First-principles data

When In6Mg5 in No. 12 is calculated with DFT-r2SCAN, the electrical resistivity due to phonon scattering at room temperature in the direction of highest conductivity (r²SCAN plus any spin-orbit coupling correction) is 7.46 μΩ·cm. We ran DFT-r2SCAN on InTi4C3 in No. 194 (spin-orbit: if heavy) and found that its electrical resistivity due to phonon scattering at room temperature in the direction of highest conductivity (r²SCAN plus any spin-orbit coupling correction) is 14.23 μΩ·cm, its ρ_max/ρ_min over directions (r2SCAN, SOC-corrected where applicable) is 4.00, its phonon contribution to the resistivity at 77 K from Ziman's formula with the r2SCAN functional and any spin-orbit coupling (SOC) correction is 1.47 μΩ·cm, its r2SCAN phonon-limited temperature coefficient of resistivity α at room temperature with any correction for spin-orbit coupling is 0.456 % per K, its Drude momentum relaxation time of electrons at room temperature in r2SCAN, with any spin-orbit coupling correction included is 29.6 fs and its ω_p (r2SCAN + SOC correction, if any) is 2.95 eV. When Al4Si in No. 87 is calculated with DFT-r2SCAN, the electrical resistivity due to phonon scattering at room temperature in the direction of highest conductivity (r²SCAN plus any spin-orbit coupling correction) is 4.99 μΩ·cm. When Be2NiCo in No. 123 (spin-orbit: if heavy) is calculated with DFT-r2SCAN, the electrical resistivity due to phonon scattering at room temperature in the direction of highest conductivity (r²SCAN plus any spin-orbit coupling correction) is 4.51 μΩ·cm, the ρ_max/ρ_min over directions (r2SCAN, SOC-corrected where applicable) is 1.36, the phonon contribution to the resistivity at 77 K from Ziman's formula with the r2SCAN functional and any spin-orbit coupling (SOC) correction is 0.40 μΩ·cm, the r2SCAN phonon-limited temperature coefficient of resistivity α at room temperature with any correction for spin-orbit coupling is 0.435 % per K, the Drude momentum relaxation time of electrons at room temperature in r2SCAN, with any spin-orbit coupling correction included is 31.3 fs and the ω_p (r2SCAN + SOC correction, if any) is 5.62 eV. We ran DFT-r2SCAN on Sc2TiB4O in R-3m (spin-orbit: if heavy) and found that its electrical resistivity due to phonon scattering at room temperature in the direction of highest conductivity (r²SCAN plus any spin-orbit coupling correction) is 15.73 μΩ·cm, its ρ_max/ρ_min over directions (r2SCAN, SOC-corrected where applicable) is 1.69, its phonon contribution to the resistivity at 77 K from Ziman's formula with the r2SCAN functional and any spin-orbit coupling (SOC) correction is 0.57 μΩ·cm, its temperature coefficient of the phonon-limited resistivity at room temperature is 0.524 % per K, its Drude momentum relaxation time of electrons at room temperature in r2SCAN, with any spin-orbit coupling correction included is 21.1 fs and its ω_p (r2SCAN + SOC correction, if any) is 3.56 eV.